{"formula": "amorphous InGaZnO_x (In/Ga/Zn molar ratio 10/1/1)", "case": "In atom (bonded to 5 O; 2.89 Å from the defect) (the lower in coupling of 2 such) at interstitial H (charge -1; as H on metal; nearest metals In at 1.8 Å, Ga at 2.3 Å, In at 2.9 Å, In at 2.9 Å and In at 3.7 Å)", "xc": "LAK on r2SCAN geometries", "remark": "such values missed their lab check, which had only other elements; a learned potential made the glass; usually not the lowest form at this charge", "C_Q (e²qQ/h) of ¹¹⁵In [MHz]": -222}
{"formula": "amorphous InGaZnO4 with a low mass density of 5.53 g cm⁻³", "case": "In atom (bonded to 5 O; 3.23 Å from the defect) at two interstitial H from a split H2 (charge 0; as one H on metal and a hydroxyl; the metals nearest to either H are Zn at 1.7 Å, Zn at 1.7 Å, Zn at 2.3 Å, Ga at 2.4 Å and Ga at 2.6 Å)", "xc": "r2SCAN", "remark": "such values missed their lab check, which had only other elements; a learned potential made the glass", "C_Q (e²qQ/h) of ¹¹⁵In [MHz]": -183, "quadrupolar asymmetry parameter ηQ": 0.52}
{"formula": "amorphous In-Ga oxide (In:Ga = 1:1)", "case": "Ga atom (bonded to 4 O at 1.82 to 1.91 Å) (the highest in coupling of 3 such), defect-free, quenched sample 6", "xc": "HSE06 on r2SCAN geometries", "remark": "such values missed their lab check; a learned potential made the glass", "⁷¹Ga quadrupole coupling constant (C_Q) [MHz]": 17.2}
{"formula": "gaseous GeCl3(hfac)", "case": "name: trichloro(hexafluoroacetylacetonato)germane", "xc": "PBE0-D3(BJ)//ωB97X-D3(BJ)", "remark": "not checked against measurements", "ionization energy without geometry relaxation [eV]": 10.44, "IE_ad [eV]": 9.74, "EA_v [eV]": 1.71, "adiabatic EA [eV]": 2.93, "first VDE of the corresponding monoanion [eV]": 3.60}
{"formula": "wurtzite GaN", "sg": "P63mc", "case": "Fe on Ga's site next to interstitial N, charge +2, spin 2, about C1 symmetry, nucleus: N with 1 N at 1.18 Å, 1 Fe at 1.96 Å and 1 Ga at 2.00 Å, part of the defect, 1.96 Å from the atom with the most spin", "xc": "r2SCAN on HSE06 geometries", "remark": "may be spin-contaminated", "e²Qq/h (¹⁴N) [MHz]": 3.89, "Voronoi atomic spin population ρ [electrons]": -0.103}
{"formula": "titanium disilicide", "sg": "Fddd, #70", "case": "potassium dopant on a titanium site, rich limits from the elemental reference phases or the onset of spontaneous vacancy formation, neglecting secondary compound phases", "xc": "RPBE on r2SCAN geometries", "remark": "not checked against measurements", "solution energy of K under Ti-rich conditions, relative to bulk K [eV]": 7.42, "solution energy of K under Si-rich conditions, relative to bulk K [eV]": 5.87}
{"formula": "Ta2C", "sg": "P-3m1, No. 164", "case": "dissolved Cr, element-rich limits at μi = μi(pure element) or where a vacancy formation energy reaches zero, other compounds neglected", "xc": "PBEsol on r2SCAN geometries", "remark": "the same calculation in r2SCAN missed its lab check", "activation energy for Ta-vacancy-mediated diffusion at equilibrium under Ta-rich conditions, referenced to the most stable site [eV]": 8.72, "activation energy for Ta-vacancy-mediated diffusion at equilibrium under C-rich conditions, referenced to the most stable site [eV]": 7.72}
{"formula": "α-cristobalite SiO2(101) with a single-silanol surface concentration of 4.9 × 10¹⁴ cm⁻²", "case": "reaction O-WF5* + H2S → O-WF4(SH)* + HF (co-reactant's ligand exchange; following O-H* + WF6 → O-WF5* + HF; the grafted W is bonded to one O of the surface), simulation box cross-sectional area: 1.63 nm2", "xc": "HSE06-D3(BJ)//r2SCAN+rVV10", "theoretical energy gap of the unreacted thin slab including surface states [eV]": 4.51, "vacuum-aligned highest occupied eigenvalue of the initial slab [eV]": -9.41, "vacuum-referenced LUMO level of the slab prior to the reaction [eV]": -4.90, "theoretical thin-slab band gap with surface states for the activated complex [eV]": 3.79, "theoretical post-reaction bandgap of the thin slab with surface states included and any volatile product desorbed [eV]": 3.37, "ε_HOMO of the product slab relative to the vacuum level after removal of any volatile product [eV]": -8.38}
{"formula": "the aqueous equilibrium [Sc(C3H2O4)(H2O)4]⁺ + H2O ⇌ [Sc(C3H2O4)(OH)(H2O)4] + H⁺", "case": "ligand, in any protonation state: malonate", "xc": "ωB97M-V/SMD//B3LYP-D4 with no outer waters and a literature proton hydration energy", "remark": "this method missed its lab check; the method's mean absolute error on like measurements is 4.1 log units", "dissociation constant (pKa, 25 °C)": 4.2, "ΔrG° at 25 °C [kJ mol⁻¹]": 23.8}
{"formula": "amorphous Ga2O3", "case": "Ga atom (bonded to 5 O; 3.07 Å from the defect) at interstitial H (charge +1; as a hydroxyl; nearest metals Ga at 2.5 Å, Ga at 2.5 Å, Ga at 2.7 Å, Ga at 2.9 Å and Ga at 3.1 Å)", "xc": "r2SCAN", "remark": "not checked against measurements; a learned potential made the glass; without the cell's charged background, about 0.2 eV higher per unit of positive charge; with the core hole its sign may differ", "Ga 1s XPS binding energy shift (initial-state approximation) referenced to the mean of all Ga sites in the defect-free film [eV]": -0.24, "initial-state contribution to the Ga 1s binding energy shift, referenced to the same atom with no defect present [eV]": -0.02}
{"formula": "GaP (F-43m) with C on 1.56% of the P sites (3.9×10²⁰ cm⁻³)", "case": "periodic array of neutral dopants, at the undoped r2SCAN lattice, no spin-orbit coupling", "xc": "TASK on r2SCAN geometries", "remark": "not checked against measurements", "doping-induced valence band edge shift (aligned at the host cores) [eV]": 0.031, "remaining spectral weight at the top of the valence band [%]": 99, "C character at the top of the valence band [%]": 1.4, "conduction-band shift ΔEc relative to the undoped crystal, aligned at the host cores [eV]": 0.028, "spectral weight PKm(k) of the conduction band edge state [%]": 99, "C-projected weight of the conduction-band edge [%]": 0.2}
{"formula": "hexagonal La2O3", "sg": "P-3m1, No. 164", "case": "C_O, N↑ − N↓ equivalent to 0 μB at q = +4 and 1 μB at q = +3, higher-lying local minimum at q = +4", "xc": "r2SCAN", "remark": "one charge is never the lowest (negative U); the host also self-traps holes; such energies were too low in their lab check", "vertical luminescence energy for valence-band hole capture, initial defect charge +3 [eV]": 0.70, "vertical photoionisation energy for hole release from charge state +4 [eV]": 3.10}
{"formula": "CH3CH2O adsorbed on Ru(0001) precovered with 4.9 C2H5 per nm²", "case": "1.02 nm² cell", "xc": "rev-vdW-DF2", "remark": "this method missed its lab check on clean surfaces; the layer has a lower arrangement that the search missed; the search may have missed a lower arrangement of the layer", "formation energy relative to CH4(g), H2O(g) and H2(g) [eV]": 1.06, "ΔE_ads relative to the clean surface (positive = weaker adsorption) [eV]": 0.36}
{"formula": "clean, distorted cubic TaN(100) surface", "case": "surface Ta atom (bonded to 5 N, and to N of the adsorbate; 0.5 Å below the adsorbate-free surface's top heavy atom) beside intact adsorbed N2, coverage = 0.65/nm2", "xc": "PBEsol ΔSCF on r2SCAN+rVV10 geometries", "remark": "its lab check passed, but had no case like this; the thin slab distorts; the surface is metastable, as it has a lower form; the slab is probably too thin, so it may be 0.4 eV off; its calibration, in a metal, may not carry over", "Ta 4f7/2 binding energy (referenced to the Fermi level, calibrated to one measured line) [eV]": 23.64}
{"formula": "additional He atom in a-Ta2N", "case": "zero-point energy omitted, average of the model structures", "xc": "PBEsol on rescaled r2SCAN geometries", "remark": "not checked against measurements; a cell of the glass isn't fully settled; the settled glass's own saddles weren't calculated, which makes the barrier unsure; one hop may have a higher saddle; for H in metallic glasses such barriers are mostly above the measured ones; a learned potential made the glass", "EP per atom, from He gas [eV]": 3.91}
{"formula": "W", "sg": "Pm-3n, No. 223", "case": "vacancy-assisted Au migration, substitutional on the W site, paired with V_W", "xc": "RPBE on r2SCAN geometries", "remark": "the same calculation in r2SCAN missed its lab check on differences between solutes", "activation energy of diffusion with equilibrium vacancies [eV]": 6.20, "activation energy of diffusion at a fixed vacancy concentration [eV]": 2.74}